DFT results

compound  case  theory  remark  result
V_O + N near the interface of o-Hf₀.₅Zr₀.₅O₂(100) on amorphous Al₂O₃  0.0 Å into the amorphous Al2O3 from interface 1  HSE06  one site in one model  total spin moment in charge state +1 0.00 μ_B; N–O bond length, the shortest bond of the N atom, in charge state +1 1.501 Å; atomic charge of N in the intrinsic atomic orbital basis, charge state +1 -0.60 e
V_O + NH complex near the a-SiO₂/a-InGaZnO₄ interface  2.2 Å into the amorphous InGaZnO4 from interface 1  HSE06  one site in one model  total spin moment in charge state +1 1 μ_B; peak single-atom spin from Hirshfeld population analysis, on N, in the +1 charge state 0.77 μ_B
interstitial H atom near the interface of Si₃N₄ with GaN(11̄00)  1.3 Å into the amorphous Si3N4 from interface 2, bonded to 1 N at charge +1, bonded to 1 Si at charge -1  HSE06  one site in one model; its depth differs with its charge  total spin moment in charge state +1 0.00 μ_B; H–N bond length, the shortest bond of the H atom, in charge state +1 1.033 Å; atomic charge of H in the intrinsic atomic orbital basis, charge state +1 0.33 e
O interstitial near SiO₂ on both polar faces of Al₀.₂₅Ga₀.₇₅N  5.7 Å into the amorphous SiO2 from interface 2, the N face, (000-1), of Al0.25Ga0.75N against SiO2, bonded to 1 O + 1 Si at charge +1, bonded to 1 Ga + 1 Si at charge -2  HSE06  one site in one model; the defect moves or rebonds away from this site; its depth differs with its charge  total spin moment in charge state -2 0.00 μ_B; O–Ga bond length, the shortest bond of the O atom, in charge state -2 1.719 Å; atomic charge of O in the intrinsic atomic orbital basis, charge state -2 -0.85 e
Zn replacing Al near the interface of an amorphous Al₂O₃ layer on amorphous InGa₃Zn₂O₈  5.2 Å into the amorphous Al2O3 from interface 1, at a site bonded to 6 O  HSE06  one site in one model  total spin moment in charge state -1 0.00 μ_B; Zn–O bond length, the shortest bond of the Zn atom, in charge state -1 1.899 Å; atomic charge of Zn in the intrinsic atomic orbital basis, charge state -1 1.58 e
one F atom on free-standing monolayer h-BN with a 21.8° tilt boundary of pentagons and heptagons, with B-B bonds  the relaxed defect's two sides differ, and one is called the upper, where it lands from below  RPBE-D3(0) on r²SCAN+rVV10 geometries  -  total m_spin 1 μ_B
H at an interstitial site near the interface between (001)-oriented bixbyite In₂O₃ and an amorphous Al₂O₃ overlayer  1.3 Å into the bixbyite In2O3 from interface 2, bonded to 1 O at charge +1, bonded to 1 In at charge -1  HSE06  one site in one model  total spin moment in charge state +1 0.00 μ_B; H–O bond length, the shortest bond of the H atom, in charge state +1 0.995 Å; atomic charge of H in the intrinsic atomic orbital basis, charge state +1 0.36 e
an As vacancy near the interface of pseudomorphic In0.5Ga0.5As on InP(001)  0.8 Å into the In0.5Ga0.5As from interface 1, at a site bonded to 1 Ga + 3 In  HSE06  one site in one model  total spin moment in charge state -3 0.00 μ_B; closest Ga···In approach across the vacancy at charge state -3 2.79 Å
C interstitial defect in the vicinity of the nitrided SiO₂/4H-SiC{0001} polar-face interface  0.6 Å into the amorphous SiO2 from interface 2, the C face, (000-1), of 4H-SiC against nitrided SiO2, bonded to 2 C at charge +2, bonded to 1 C + 3 Si at charge -2  HSE06  one site in one model; its depth differs with its charge  total spin moment in charge state -1 1 μ_B; shortest bond length of the C atom, to C, charge state -1 1.494 Å; atomic charge of C in the intrinsic atomic orbital basis, charge state -1 -0.81 e; peak single-atom spin from Hirshfeld population analysis, on C, in the -1 charge state 0.45 μ_B
V_Si near the interface of a pseudomorphic Si₀.₅Ge₀.₅ epilayer on Si(001)  7.5 Å into the Si from interface 1, at a site bonded to 4 Si  HSE06  one site in one model  total spin moment in charge state +1 1 μ_B; shortest Si-Si distance across the vacancy in charge state +1 3.14 Å; peak single-atom spin from Hirshfeld population analysis, on Si, in the +1 charge state 0.44 μ_B
a Ga vacancy near the interface of pseudomorphic Al0.25Ga0.75N on GaN(0001)  1.6 Å into the GaN from interface 2, the N face, (000-1), of GaN against Al0.25Ga0.75N, at a site bonded to 4 N  HSE06  one site in one model  total spin moment in charge state -2 1 μ_B; shortest N-N distance across the vacancy in charge state -2 3.46 Å; peak single-atom spin from Hirshfeld population analysis, on N, in the -2 charge state 0.75 μ_B
Si on Hf's site near the interface of monoclinic HfO2(001) on amorphous SiO2  0.4 Å into the monoclinic HfO2 from interface 2, at a site bonded to 7 O  HSE06  one site in one model  total spin moment in charge state +2 0.00 μ_B; Si–O bond length, the shortest bond of the Si atom, in charge state +2 1.596 Å; atomic charge of Si in the intrinsic atomic orbital basis, charge state +2 1.78 e